compound	symmetry	system	functional	energy of substitution [eV]
Pb4Hf3TiO12	Pm	Al substituting for Pb (site 3 of 3), 1 in 8	r2SCAN	-0.6
ilmenite SnCdO3	#148	hydrogen replacing oxygen (HO), 1 in 24	r2SCAN	4.3